HSE06 run on amorphous In-Ga-Zn oxide (In:Ga:Zn = 4:1:1), O vacancy (charge +1; the missing O was bonded to 3 In; nearest metals In at 1.8 Å, In at 2.3 Å, In at 2.7 Å, In at 3.8 Å and In at 3.9 Å) (remark: not checked against measurements; a learned potential made the glass; it may ionize in a larger cell) finished: ΔE vs. the mean of the q+1 and q−1 charge states (state q never stable if ΔE > 0) = 0.73 eV
r2SCAN+rVV10//rev-vdW-DF2 run on CHCC/Ru(10-15) adsorption system (remark: the same calculation in rev-vdW-DF2 missed its lab check) finished: E_f (vs. CH4(g), H2(g)) = 3.22 eV
PBE0-D3(BJ)//ωB97X-D3(BJ) run on the gas-phase dissociative electron attachment e⁻ + CH2(SiH3)2 → CH2SiH3 + SiH3⁻, parent molecule: 1,3-disilapropane (remark: not checked against measurements) finished: thermochemical threshold E_th(0 K) = 2.28 eV
ωB97M-V//ωB97X-D3(BJ) run on reaction ZrHF3⁺(g) → ZrHF2⁺(g) + F(g) (remark: not checked against measurements) finished: D(0 K) = 3.72 eV
rev-vdW-DF2 run on the reaction CH3CH2CHC* → CH3CHCHC* + H* on Al-terminated θ-CuAl2(001) (remark: not checked against measurements) finished: reaction energy for separately adsorbed reactants and products = 0.21 eV
LAK on r2SCAN geometries run on amorphous In-Ga-Zn-O (In:Ga:Zn = 2:3:1), Zn atom (bonded to 5 O; to 4 O without the defect; 1.64 Å from the defect) at an O vacancy (charge +2; the missing O was bonded to 2 Ga and 1 Zn; nearest metals Zn at 1.6 Å, Ga at 2.4 Å, Ga at 2.7 Å, Zn at 3.5 Å and Ga at 3.5 Å) (remark: such values missed their lab check; a learned potential made the glass; the sign means little, as η is near 1) finished: ⁶⁷Zn quadrupolar coupling constant C_Q = -21.9 MHz
RPBE//r2SCAN+rVV10 run on clean W(110), reaction Hhfac → hfac* + H* (by O-H scission; Hhfac = hexafluoroacetylacetone (enol)), 1.13 nm² cell (remark: not checked against measurements) finished: ΔE_rxn (separated reactants → adsorbed products, surface annealed) = -2.28 eV
optB88-vdW//r2SCAN+rVV10 run on a-HfO2 with a surface OH coverage of 6.7 per nm², reaction O-H* + HfI4 → O-HfI3* + HI at a full inhibitor layer of trimethoxy(propyl)silane (bound by Si(nPr)(OMe)3 + H* → SiC5H13O2* + CH4O; 2.5 per nm²), less one molecule per cell,, 1.19 nm² cell (remark: not checked against measurements; one patch of a glass that a learned potential made) finished: overall reaction energy, separated reactants to separated products = -0.66 eV
r2SCAN+rVV10 run on saturated AlN(10-10) with one Al–NH2 bond per topmost Al and one N–H bond per topmost N, gain peak (mostly the scissor of NH2 bonded to Al) in the infrared difference spectrum (after less before, reacting groups only, field normal to the surface, 20 cm-1 line width) of the step N-H* + HfCl4 → N-HfCl3* + HCl, 0.9 nm² cell (remark: noisy force constants; the product may have lower forms) finished: ν̃_harm = 1592 cm^-1
rev-vdW-DF2 on r2SCAN+rVV10 geometries run on GeS2 (amorphous), one H2 molecule, at one cell's bottleneck, in a ring of 9 Ge and 8 S atoms, centred 2.37 Å from the nearest atom of the undisturbed glass, closest contact H to S 2.49 Å (remark: not checked against measurements; a learned potential made the glass; the top is approximate, as no saddle converged) finished: energy barrier for permeation from the gas phase to the highest saddle point on the most favourable path through the glass = 0.26 eV, E_TS − E_min for diffusion (TS: highest point of the easiest path through the glass, min: lowest-energy site) = 0.38 eV
ωB97M-V//ωB97X-D3(BJ) run on loss of neutral NH2 from SiF2(NH2)⁻ to form SiF2⁻ in the gas phase (remark: not checked against measurements) finished: D(0 K) = 4.00 eV
ωB97M-V//r2SCAN+rVV10 run on H-capped silicon (100)-(2×1) surface, one H on each atom of the dimers, inhibitor layer of aniline (bound by aniline → C6H6N* + H*, opening a bond of the surface), 1.18 nm² cell (remark: r2SCAN+rVV10 missed its lab check on layers' densities and losses; this layer may not form) finished: reaction energy per molecule for raising the grafting density from 0 to 0.8 nm⁻² = -0.77 eV, reaction energy per molecule for raising the grafting density from 0.8 to 1.7 nm⁻² = -1.19 eV, reaction energy per molecule for raising the grafting density from 1.7 to 2.5 nm⁻² = -0.65 eV, reaction energy per molecule for raising the grafting density from 2.5 to 3.4 nm⁻² = -0.74 eV